HSE predicts that the (11-20) facet of LiGaSe₂ [R3m] (slab thickness = 16.2 Å) has an electron affinity (EA) of 4.52 eV.
r2SCAN+D3(BJ)-ATM gives the (10-10) facet of Ru₂B₃ [P6₃/mmc] (slab thickness = 5.0 Å) an E_surf of 2.91 J/m2.
SevenNet-l3i5 (machine-learned potential) gives neutral V_{S} in Li₃PS₄ [I-42m] (32-atom cell, μi = μi(pure element)) a formation energy E_f of 1.57 eV.
PBE+D3(BJ) predicts that a two-dimensional (2D) nanosheet of ordered WSe₁.₅Te₀.₅ [C2/m] (2-layer stack) has a calculated E_gap of 1.08 eV.